{"formula": "the gas-phase ion-pair formation e⁻ + SiMe(OH)3 → SiMe(OH)2⁺ + OH⁻ + e⁻", "xc": "PBE0-D3(BJ)//ωB97X-D3(BJ)", "remark": "not checked against measurements", "reaction threshold energy from thermochemistry at 0 K [eV]": 10.38}
{"formula": "the gas-phase ion-pair formation e⁻ + SiMe2(SiMe3) → SiMe(SiMe3)⁺ + CH3⁻ + e⁻", "xc": "CCSD(T)//ωB97X-D3(BJ)", "remark": "not checked against measurements", "reaction threshold energy from thermochemistry at 0 K [eV]": 9.94}
{"formula": "loss of I⁻ from TiI₄ on gas-phase electron attachment to leave neutral TiI₃", "xc": "ωB97M-V//ωB97X-D3(BJ)", "remark": "not checked against measurements; unsure, as CCSD(T) disagrees", "reaction threshold energy from thermochemistry at 0 K [eV]": -0.89}
{"formula": "loss of C⁻ from C₂F on gas-phase electron attachment to leave neutral CF", "case": "parent molecule: fluoroethynyl radical", "xc": "PBE0-D3(BJ)//ωB97X-D3(BJ)", "remark": "not checked against measurements", "reaction threshold energy from thermochemistry at 0 K [eV]": 4.04}
{"formula": "reaction GaCl(NH₂)₂(g) + e⁻ → GaCl(NH₂)⁺(g) + NH₂⁻(g) + e⁻", "xc": "CCSD(T)//ωB97X-D3(BJ)", "remark": "not checked against measurements", "reaction threshold energy from thermochemistry at 0 K [eV]": 10.57}
{"formula": "electron-impact ion-pair formation from gas-phase SiHF₃ giving SiHF₂⁺ and F⁻", "xc": "ωB97M-V//ωB97X-D3(BJ)", "remark": "not checked against measurements", "reaction threshold energy from thermochemistry at 0 K [eV]": 11.93}
{"formula": "the gas-phase dissociative ionization e⁻ + SiCl(NMe2)3 → Si(NMe2)3⁺ + Cl + 2 e⁻", "xc": "PBE0-D3(BJ)//ωB97X-D3(BJ)", "remark": "not checked against measurements", "reaction threshold energy from thermochemistry at 0 K [eV]": 9.97}
{"formula": "loss of Cl⁻ from AlCl₃(NH₃) on gas-phase electron attachment to leave neutral AlCl₂(NH₃)", "xc": "r2SCAN-D4//ωB97X-D3(BJ)", "remark": "not checked against measurements", "reaction threshold energy from thermochemistry at 0 K [eV]": 1.68}
{"formula": "gas-phase DEA reaction AlOF₂ + e⁻ → AlOF⁻ + F", "xc": "CCSD(T)//ωB97X-D3(BJ)", "remark": "not checked against measurements", "reaction threshold energy from thermochemistry at 0 K [eV]": 3.37}
{"formula": "e + CH₂FO → F + HCHO+ + 2e (dissociative ionization, gas phase)", "case": "parent molecule: fluoromethoxy radical", "xc": "B2GP-PLYP-D3(BJ)//ωB97X-D3(BJ)", "remark": "not checked against measurements", "reaction threshold energy from thermochemistry at 0 K [eV]": 12.60}
{"formula": "the gas-phase dissociative electron attachment e⁻ + nOctSH → CH3CH2CH2CH2CH2CH2CH2CH2 + SH⁻", "case": "parent molecule: 1-octanethiol", "xc": "r2SCAN-D4//ωB97X-D3(BJ)", "remark": "not checked against measurements", "reaction threshold energy from thermochemistry at 0 K [eV]": 0.71}
{"formula": "e + NbOCl → O + NbCl+ + 2e (dissociative ionization, gas phase)", "xc": "ωB97M-V//ωB97X-D3(BJ)", "remark": "not checked against measurements", "reaction threshold energy from thermochemistry at 0 K [eV]": 14.58}
{"formula": "gas-phase dissociative ionization e⁻ + ReO2(OMe) → ReO(OMe) + O⁺ + 2 e⁻", "xc": "r2SCAN-D4//ωB97X-D3(BJ)", "remark": "not checked against measurements", "reaction threshold energy from thermochemistry at 0 K [eV]": 20.91}
{"formula": "the gas-phase dissociative ionization e⁻ + GaHCl2 → GaHCl + Cl⁺ + 2 e⁻", "xc": "PBE0-D3(BJ)//ωB97X-D3(BJ)", "remark": "not checked against measurements", "reaction threshold energy from thermochemistry at 0 K [eV]": 17.25}
{"formula": "gas-phase dissociative electron attachment e⁻ + AlH(OMe) → AlH + OCH3⁻", "xc": "B2GP-PLYP-D3(BJ)//ωB97X-D3(BJ)", "remark": "not checked against measurements", "reaction threshold energy from thermochemistry at 0 K [eV]": 2.00}
{"formula": "reaction SeH(NCO)(g) + e⁻ → SeH⁺(g) + NCO⁻(g) + e⁻", "xc": "B2GP-PLYP-D3(BJ)//ωB97X-D3(BJ)", "remark": "not checked against measurements", "reaction threshold energy from thermochemistry at 0 K [eV]": 8.67}